Calculated properties

| Compound | Case | Functional | Least positive Hirshfeld charge at a single N center [e] | Highest q_Hirshfeld among the N atoms [e] |
|---|---|---|---|---|
| gaseous iPr-amd⁺ | singlet, rearranged, cation of: the neutral radical of the N,N'-diisopropylacetamidinato ligand | ωB97X-D3(BJ) | -0.14 | 0.02 |